Simulation summary

- Hf2Pt2Sn (space group P4/mbm, No. 127), 119Sn Mössbauer parameters: r2SCAN meta-GGA isomer shift against CaSnO3 or SnO2 (Sn) 1.61 mm/s, quadrupole splitting (Sn) -0.29 mm/s, field gradient Vzz (Sn) 3.46 ×10²¹ V/m², field gradient's asymmetry (Sn) 0.00
- O6Se2Sn (space group R3, No. 146), 119Sn Mössbauer parameters: r2SCAN+rVV10 isomer shift against CaSnO3 or SnO2 (Sn) -0.01 mm/s, quadrupole splitting (Sn) 0.32 mm/s, field gradient Vzz (Sn) -3.81 ×10²¹ V/m², field gradient's asymmetry (Sn) 0.00